Calculated properties

formula; space group; case; functional; interatomic distance d_Al–O from the defect Al, averaged over 3 adjacent O atoms [Å]
cubic yttrium oxide; Ia-3, #206; pair made of Ge on the Y site and Al on the Y site (Ge_Y–Al_Y), defect charge -1, C1 point symmetry; PBEsol at r2SCAN's lattice; 1.844